derived from HSE06, and from the study of a defect (r2SCAN, against HSE06's band edges) gives interstitial H in Sc3O4F in C2/m a defect formation energy of hydrogen in the +1 charge state at the hydrogen donor transition level of 1.46 eV.
derived from HSE06, and from the study of a defect (r2SCAN, against HSE06's band edges) predicts that an interstitial H atom in RbGa3O5 in No. 33 has a defect formation energy of hydrogen in the +1 charge state at the hydrogen donor transition level of 1.38 eV.
derived from HSE06, and from the study of a defect (r2SCAN, against HSE06's band edges, with one trapped carrier's self-interaction removed), and from the study of a defect (r2SCAN, against HSE06's band edges) predicts that an interstitial H atom in SrGeO3 in No. 2 has a defect formation energy of hydrogen in the +1 charge state at the hydrogen donor transition level of 1.55 eV.
derived from HSE06, and from the study of a defect (r2SCAN, against HSE06's band edges, with one trapped carrier's self-interaction removed), and from the study of a defect (r2SCAN, against HSE06's band edges) gives an interstitial H atom in BaTi3O7 in No. 11 a defect formation energy of hydrogen in the +1 charge state at the hydrogen donor transition level of 1.37 eV.
derived from HSE06, and from the study of a defect (r2SCAN, against HSE06's band edges) predicts that an interstitial H atom in β-Ba2TiO4 has a defect formation energy of hydrogen in the +1 charge state at the hydrogen donor transition level of 1.65 eV.
derived from HSE06, and from the study of a defect (r2SCAN, against HSE06's band edges) gives an interstitial H atom in BaSi3O7 in No. 14 a defect formation energy of hydrogen in the +1 charge state at the hydrogen donor transition level of 1.94 eV.
derived from HSE06, and from the study of a defect (r2SCAN, against HSE06's band edges, with one trapped carrier's self-interaction removed), and from the study of a defect (r2SCAN, against HSE06's band edges) predicts that an interstitial H atom in SrTi3O7 in No. 11 has a defect formation energy of hydrogen in the +1 charge state at the hydrogen donor transition level of 1.53 eV.
derived from HSE06, and from the study of a defect (r2SCAN, against HSE06's band edges) gives an interstitial H atom in BaGe3O7 in No. 4 a defect formation energy of hydrogen in the +1 charge state at the hydrogen donor transition level of 1.20 eV.
derived from HSE06, and from the study of a defect (r2SCAN, against HSE06's band edges) gives interstitial H in alpha-Cs2MoO4 in Pnma a defect formation energy of hydrogen in the +1 charge state at the hydrogen donor transition level of 2.06 eV.
derived from HSE06, and from a hydrogen-like model (on r2SCAN's band mass), and from the study of a defect (r2SCAN, against HSE06's band edges) gives an interstitial H atom in ordered In0.5Ga1.5O3 in No. 8 a defect formation energy of hydrogen in the +1 charge state at the hydrogen donor transition level of 1.28 eV.
derived from HSE06, and from the study of a defect (r2SCAN, against HSE06's band edges) gives an interstitial H atom in SrSi3O7 in No. 4 a defect formation energy of hydrogen in the +1 charge state at the hydrogen donor transition level of 1.83 eV.
derived from HSE06, and from the study of a defect (r2SCAN, against HSE06's band edges, with one trapped carrier's self-interaction removed), and from the study of a defect (r2SCAN, against HSE06's band edges) gives an interstitial H atom in ordered PbZr0.75Ti0.25O3 in No. 107 a defect formation energy of hydrogen in the +1 charge state at the hydrogen donor transition level of 1.30 eV.
derived from HSE06, and from the study of a defect (r2SCAN, against HSE06's band edges) gives an interstitial H atom in LBO (LiB3O5) a defect formation energy of hydrogen in the +1 charge state at the hydrogen donor transition level of 2.19 eV.
derived from HSE06, and from the study of a defect (r2SCAN, against HSE06's band edges) predicts that an interstitial H atom in Rb3TaO4 in No. 62 has a defect formation energy of hydrogen in the +1 charge state at the hydrogen donor transition level of 1.53 eV.
derived from HSE06, and from the study of a defect (r2SCAN, against HSE06's band edges) gives an interstitial H atom in AlVO4 in No. 152 a defect formation energy of hydrogen in the +1 charge state at the hydrogen donor transition level of 1.12 eV.
derived from HSE06, and from the study of a defect (r2SCAN, against HSE06's band edges) gives an interstitial H atom in SrAuO2 in No. 12 a defect formation energy of hydrogen in the +1 charge state at the hydrogen donor transition level of 0.79 eV.